Within r2SCAN+U, scaled to measurement, Ba6Mg7F26 (space group Immm, No. 71) is found to have a r²SCAN+U emission energy E_em of Mn²⁺ of 1.95 eV.

Within r2SCAN+U, scaled to measurement, corundum-type Mg4Ta2O9 (space group P-3c1, No. 165) (ion: Mn2+) is found to have a r²SCAN+U emission energy E_em of Mn²⁺ of 1.681 eV.